Computed values

Within PBEsol on r2SCAN+rVV10 geometries, 180° domain wall on (010) in ferroelectric orthorhombic Pca2_1 HfO2 with Y substituted for Hf at the wall (tetragonal pattern conserved, polar layers in registry, ε_biax = +1% perpendicular to the polar axis, q = -1, defect at (0, 0, 0) in fractional coordinates of the non-polar parent cell, 53 Å² of wall per defect, O remains in its cation tetrahedron during motion) (remark: not checked against measurements) is found to have a barrier to domain-wall motion in the defect-free reference, same wall area of 0.288 eV.
The Be-In pair (Be_Ga–In_Ga) in beta-gallium oxide (space group C2/m, #12) (charge +1, spin 1, on the Ga site with 4 O at a mean 1.84 Å and the Ga site with 6 O at a mean 2.00 Å, about C1 symmetry, nucleus: Ga with 4 O at 1.82 to 1.93 Å, 3.2 Å from the atom with the most spin) was studied in r2SCAN on HSE06 geometries, where its Voronoi spin population of the atom equals -0.007 electrons.
Within r2SCAN, Zn substituting for Zr in amorphous Cu50Zr50 (average over sites) (remark: a learned potential made the glass) is found to have a Zn Bader charge of -0.28 e, a volume of the Bader basin of Zn of 16.8 Å3, a magnetic moment of Zn of 0 Bohr magnetons and a nearest-neighbor distance of Zn of 2.61 Å.
a short-circuited Mo(110)/Hf0.5Zr0.5O2(001)/Mo(110) capacitor with a polar Pca2_1 film (8 cation planes thick, ordered alloy, bcc Mo strained to fit the film, abrupt single-domain model, polarization counted from cubic fluorite, with Mo in place of all the outermost cations and 1 O added for each outermost cation at its top interface, polarized away from the top interface, planes counted from the interface that the polarization points away from) was studied in r2SCAN+rVV10 (remark: not checked against measurements; the film became distorted at an interface), where its average Bader charge of the cations in cation plane 7 equals 2.66 e and its average Bader charge of the cations in cation plane 8 equals 2.31 e.